crystal  system  functional  remark  ΔEB(Ga 1s, initial state) with respect to the pristine-film Ga average [eV]  initial-state contribution to the Ga 1s binding energy shift, referenced to the same atom with no defect present [eV]
amorphous InGaZnO4 of low density (4.75 g/cm³)  Ga atom (bonded to 4 O; 3.92 Å from the defect) at an O vacancy holding one H (charge -1; as H on metal; the missing O was bonded to 1 Ga and 3 Zn; nearest metals Ga at 1.7 Å, Zn at 1.8 Å, Zn at 2.1 Å, Ga at 3.7 Å and In at 3.7 Å)  DFT-r2SCAN  not checked against measurements; a learned potential made the glass; it may ionize in a larger cell; metals trap two of the electrons, and in HSE06 such forms are almost never as stable as charge +1; without the cell's charged background, about 0.2 eV higher per unit of positive charge; with the core hole its sign may differ  -0.48  0.08
amorphous Ga2O3  Ga atom (bonded to 4 O and 1 H; to 4 O without the defect; 1.75 Å from the defect) at interstitial H (charge -1; as H on metal; nearest metals Ga at 1.7 Å, Ga at 1.8 Å, Ga at 2.6 Å, Ga at 3.2 Å and Ga at 3.4 Å)  DFT-r2SCAN  not checked against measurements; a learned potential made the glass; usually not the lowest form at this charge; without the cell's charged background, about 0.2 eV higher per unit of positive charge; with the core hole its sign may differ  -0.47  -0.14